Simulation summary

DFT-r2SCAN gives ordered Hf0.25Ti0.75C (space group No. 221) an average volume per atom of 11 Å³/atom.
rMS-RPBEl predicts that ZrWFe2 (space group P4/mmm) has an average volume per atom of 15 Å³/atom.
DFT-HSE06 gives CuPtLa2N (space group No. 123) an average volume per atom of 20 Å³/atom.
rVV10 gives MnNiPdO6 (space group P312) an average volume per atom of 11 Å³/atom.